| Compound | Space group | Functional | Bandwidth of hyperbolic dispersion [eV] | C* (CIE L*C*h) | CIELAB lightness | a* value | b* component in CIE L*a*b* color space | Smallest eigenvalue of the plasma frequency tensor [eV] |
|---|---|---|---|---|---|---|---|---|
| Ni5Ge3 | C2/c, no. 15 | r2SCAN | 0.00 | 10 | 75 | 2 | 10 | 3.22 |
| Sr2SnBi2 | Immm, no. 71 | r²SCAN+rVV10 | 0.60 | 2 | 77 | 1 | -2 | 1.95 |
| Ca7Sb3O2 | Cmmm, no. 65 | r2SCAN | 0.00 | 5 | 60 | -2 | -4 | 1.14 |
| Pd2Se | Pnma | r²SCAN+rVV10 | 0.00 | 3 | 79 | 2 | 3 | 2.21 |
| TmNiGe | Pnma, no. 62 | r2SCAN | 0.00 | 6 | 73 | 2 | 6 | 3.31 |
| HfPd2Cd | Fm-3m, no. 225 | r2SCAN | 0.00 | 11 | 62 | 7 | -7 | 5.68 |
| ScNiBC | P4/nmm, no. 129 | r2SCAN | 0.00 | 2 | 75 | 0.00 | 2 | 2.59 |
| Ti2NbSn | Cmcm | r2SCAN | 0.00 | 4 | 77 | -1 | 4 | 2.88 |